Simulation summary

rev-vdW-DF2//r2SCAN+rVV10 predicts that the reaction O-SiH3* + AcOH → O-SiH2(OAc)* + H2 (co-reactant's ligand exchange; following O-H* + SiH3(NiPr2) → O-SiH3* + HNiPr2; the grafted Si is bonded to one O of the surface) on (101) face of α-cristobalite (SiO2) bearing 4.9 single silanols (≡Si–OH) per square nanometre (1.63 nm² cell) (remark: not checked against measurements) has an adsorption energy before reaction (negative if bound) of -0.82 eV, a reaction energy (from the separated reactants to the separated products) of -1.09 eV, a reaction energy (from the separated reactants to the separated products, at the best site found) of -1.33 eV, a reaction energy (from the separated reactants to the adsorbed products, before desorption) of -1.13 eV and a desorption energy of the gaseous product of 0.04 eV. rev-vdW-DF2//r2SCAN+rVV10 predicts that the reaction SnCl4(g) → SnCl3* + Cl* (dissociative adsorption; SnCl3 goes to the Ge rest atom and Cl to the Ge adatom) at an adatom and the nearest rest atom (bare Ge and bare Ge) on adatom-reconstructed clean Ge(111)-2×2 (1.66 nm² cell) (remark: not checked against measurements) has an adsorption energy before reaction (negative if bound) of -1.10 eV and a reaction energy (from the separated reactants to the product) of -1.82 eV.